## monoclinic TaScO₄ in P2/c, on the lattice of ScBiO4
r2SCAN meta-GGA results
remark: without LO-TO splitting
ω_max(Γ): 763 1/cm